- TaMo in P4mm, (110) surface, 4.5 Å film: DFT (r2SCAN) mean nearest-neighbor separation 2.581 Å, slab thickness between the outermost nuclei 2.116 Å, smallest interatomic separation 2.515 Å
- Nb-W-Mo compound Nb4W3Mo4, (110)-oriented slab, film thickness ~9 Å, plane indexed on the ordered lattice, Ta replacing the outermost W atoms: DFT (PBEsol) mean nearest-neighbor separation 2.663 Å, vertical height h between the lowest and highest atoms 8.130 Å, nearest-neighbor distance between a substituted site and the rest of the film 2.736 Å
- orthorhombic Pd-Cu-Ga compound Pd2Cu3Ga8 (010) surface in Cmmm, no. 65, slab thickness = 12.3 Å: DFT (r2SCAN) mean nearest-neighbor separation 2.493 Å, slab thickness between the outermost nuclei 11.77 Å, smallest interatomic separation 2.422 Å
- rhombohedral Mg-Ni-Cu compound Mg4NiCu2 (0001) surface in R-3m, no. 166, slab thickness = 21.0 Å: DFT (r2SCAN) mean nearest-neighbor separation 2.601 Å, slab thickness between the outermost nuclei 19.31 Å, smallest interatomic separation 2.555 Å